compound	symmetry	system	functional	remark	result
Mn2CoAl	F-43m	silver atom occupying a manganese lattice site (next to 4 Al and 4 Mn), dopant: Ag, 25%	optB88-vdW	doubtful: the moment doesn't fit the electron count, so bands are partly filled on this k-mesh	net spin moment of the cell 10.69 μB; largest spin moment on one atom 3.048 μB
HfTi3Si2C6	P3m1	Zr substituting for Hf, 1 in 4	DD-RSH-CAM	-	computed widest gap near the Fermi level 1.433 eV; computed gap between filled and empty levels 1.433 eV
G-phase Ti6Co7Al16	-	-	r2SCAN meta-GGA	-	formation energy -0.50 eV per atom
Pb2SnS2Se	P-3m1	(11-20) surface plane, film thickness 8.4 Å	r2SCAN+rVV10	-	computed smallest direct gap 1.428 eV